Calculated properties

## TaMnGe in No. 189
PBEsol+DMFT results
highest long-lived on-site d-electron moment in the paramagnetic (PM) phase: 1.054 μ_B
largest instantaneous d-electron local moment: 2.215 μ_B